{"compound": "Al1 Mo2 Si1", "space_group": "No. 99", "method": "DFT-r2SCAN", "remark": "metallic, and in good metals electrons carry most of the heat", "B/G": 1.52, "longitudinal acoustic velocity [km s⁻¹]": 7.40, "shear wave velocity [km s⁻¹]": 4.38, "Debye sound velocity v_D [km s⁻¹]": 4.86, "θ_D [K]": 593, "κ_ph,min [W m⁻¹ K⁻¹]": 1.5}
{"compound": "KC4O3SF9", "space_group": "P-1", "method": "r2SCAN+rVV10", "B/G": 2.28, "longitudinal acoustic velocity [km s⁻¹]": 3.37, "shear wave velocity [km s⁻¹]": 1.77, "Debye sound velocity v_D [km s⁻¹]": 1.98, "θ_D [K]": 255, "κ_ph,min [W m⁻¹ K⁻¹]": 0.72}